Crystal & Space group & System & Functional & Remark & Result \\
\hline
PtNi & C2/m & cobalt incorporated on the nickel sublattice (next to 4 Ni and 8 Pt), on 1 of 16 sublattice sites & DFT (r2SCAN) & - & density of states within about 0.4 eV of the Fermi level 0.997 states/eV per atom; spin polarisation near the Fermi level -54.25 %; net spin moment of the cell 20.01 μB; largest spin moment on one atom 2.180 μB \\
Pd₅Fe & Cmmm & (010)-oriented surface, 5.7 Å thick & PET-OMat-S (machine-learned potential) & - & surface energy 1.5 J/m² \\
MoSc₂Si₂ & P4/mbm & tantalum incorporated on the scandium sublattice, on 1 of 12 sublattice sites & SevenNet-0 (machine-learned potential) & - & substitution energy 0.0 eV \\
In₄Ni₂Mg & R3̄m & (101̄1)-oriented surface, 11.1 Å thick & HSE12s & - & calculated band gap 0.0 eV \\
Ir₆CrV & P6̄m2 & iron incorporated on the iridium sublattice (site 2 of 2), on 1 of 18 sublattice sites & DFT (PBEsol) & - & substitution energy 0.3 eV \\
AlGa₂CoIr₂Ti₃ & Amm2 & - & DFT (PBEsol) & - & density of states within about 0.4 eV of the Fermi level 0.615 states/eV per atom; spin polarisation near the Fermi level 2.97 %; largest spin moment on one atom 0.238 μB \\
SiS2 & - & Ga substituting for Si in a sheet, 11.1% Ga & DFT (r2SCAN) & doubtful & net spin moment of the cell 0.500 μB; largest spin moment on one atom 0.039 μB \\
Sn₂CdPbSe₄ & Pm & neutral tin interstitial, simulation box of 32 atoms & mBEEF & doubtful: the cells may differ in a second way, such as a distortion that only some of them made, so their differences needn't come from the stated change & calculated gap between filled and empty levels 0.194 eV \\